{"compound": "S1 Se2 Sr3", "space_group": "Immm", "system": "(010) surface plane, 9.2 Å film", "method": "WC", "calculated E_gap [eV]": 2.44}
{"compound": "MgCdHf2Ti2O10", "space_group": "Cm", "method": "DFT (PBEsol)", "remark": "doubtful", "effective mass of electrons [mₑ]": 4.41}
{"compound": "CdS", "space_group": "Pmmn", "system": "(010) surface, 6.4 Å film", "method": "DFT (PBEsol)", "surface energy [J/m2]": 0.31}
{"compound": "Pt2 Sb1 Se3", "space_group": "P-3", "system": "As_Sb, 1 in 6", "method": "DFT (r2SCAN)", "N(E) within ~0.4 eV of EF [states/eV per atom]": 0.365}
{"compound": "Cl6 K2 S1", "space_group": "C2/m", "system": "(001) surface plane, 11.1 Å film", "method": "DFT (r2SCAN)", "electron affinity χ [eV]": 4.22}
{"compound": "Au-Ag-Sn compound Au6Ag5Sn", "space_group": "C2/m", "system": "(010) surface plane, 4.4 Å film", "method": "DFT (r2SCAN)", "average nearest-neighbor distance [Å]": 2.846, "vertical distance between the film's topmost and bottommost nuclei [Å]": 2.882, "shortest interatomic distance [Å]": 2.810}
{"compound": "Bi1 C1 La2 Mg1", "space_group": "P4/mmm", "system": "In_Mg, 1 in 6", "method": "DFT (r2SCAN)", "substitutional energy [eV]": 0.47}
{"compound": "Br1 Rh1 Te1", "space_group": "P2_1/m", "system": "free-standing 2D crystal, 4 layers", "method": "EV93", "E_vac − E_VBM [eV]": 5.37}